{"formula": "orthorhombic InBiBa2Se5", "sg": "Cmc21", "case": "point defect Ti_{Bi}, Ti doping level: 25%", "xc": "HSE06 hybrid DFT", "a-axis lattice constant [angstrom]": 4.302, "b [angstrom]": 19.12, "c-axis length [angstrom]": 13.30, "doped-site bond distance d_avg, averaged over the 6 nearest neighbours [angstrom]": 2.733, "volume change per atom [%]": -1.736}
{"formula": "monoclinic Sn6CuAu7Pd2", "sg": "Pm", "case": "point defect Ag_{Au} (site 5 of 7), Ag doping level: 7.14%", "xc": "r2SCAN meta-GGA", "remark": "doubtful: the cells may differ in a second way, such as a distortion that only some of them made, so their differences needn't come from the stated change", "a-axis lattice constant [angstrom]": 7.722, "b [angstrom]": 4.441, "c-axis length [angstrom]": 9.943, "doped-site bond distance d_avg, averaged over the 10 nearest neighbours [angstrom]": 2.943, "volume change per atom [%]": 2.084}
{"formula": "tetragonal Cu3Au", "sg": "I4/mmm", "case": "point defect Cd_{Cu} (site 1 of 2), substituted fraction x = 1/24", "xc": "r2SCAN meta-GGA", "a-axis lattice constant [angstrom]": 3.775, "c-axis length [angstrom]": 7.468, "doped-site bond distance d_avg, averaged over the 12 nearest neighbours [angstrom]": 2.726, "volume change per atom [%]": 2.027}
{"formula": "monoclinic AgRhTe4", "sg": "P2/m", "xc": "r2SCAN meta-GGA", "a-axis lattice constant [angstrom]": 5.297, "b [angstrom]": 4.087, "c-axis length [angstrom]": 7.516}
{"formula": "tetragonal AlPt2Ti", "sg": "P4/mmm", "xc": "r2SCAN meta-GGA", "a-axis lattice constant [angstrom]": 2.852, "mass density [g cm⁻³]": 13.08, "average nearest-neighbor distance [angstrom]": 2.668, "min. internuclear distance [angstrom]": 2.622}
{"formula": "monoclinic SnAg2SSe2", "sg": "Cm", "xc": "r2SCAN meta-GGA", "a-axis lattice constant [angstrom]": 7.355, "b [angstrom]": 12.66, "c-axis length [angstrom]": 6.855}
{"formula": "monoclinic Bi2SSe2", "sg": "Cm", "xc": "r2SCAN+D3(BJ)", "a-axis lattice constant [angstrom]": 7.106, "b [angstrom]": 4.103, "c-axis length [angstrom]": 9.903, "mass density [g cm⁻³]": 7.202, "average nearest-neighbor distance [angstrom]": 2.845, "mean Bi–neighbor distance (6 nearest neighbors) [angstrom]": 2.931}
{"formula": "orthorhombic BiAg2O3", "sg": "Pnn2", "case": "point defect P_{O} (site 1 of 3), substituted fraction x = 1/12", "xc": "r2SCAN meta-GGA", "a-axis lattice constant [angstrom]": 6.301, "b [angstrom]": 6.312, "c-axis length [angstrom]": 9.744, "doped-site bond distance d_avg, averaged over the 3 nearest neighbours [angstrom]": 2.532, "volume change per atom [%]": 5.609}